Crystal & Space group & Case & Functional & Remark & Smallest-magnitude principal ¹⁹⁵Pt HFCC [MHz] & Middle-magnitude principal ¹⁹⁵Pt HFCC [MHz] & Largest-magnitude principal value of the ¹⁹⁵Pt hyperfine tensor [MHz] & Core-polarization part of the isotropic ¹⁹⁵Pt hyperfine coupling [MHz] \\
\hline
IGZO (InGaZnO4) & P2/m, no. 10 & Pt substitutional on Ga, Ga and Zn ordered in rows, charge 0, spin 1/2, about Cs symmetry, nucleus: Pt with 5 O at 2.02 to 2.18 Å, part of the defect and with the most spin & HSE06 & transition-metal guests' couplings missed their lab check; much of the isotropic part may be the PAW potential's error; the orbital term is left out, and may be large & 655 & 921 & 1519 & -1045 \\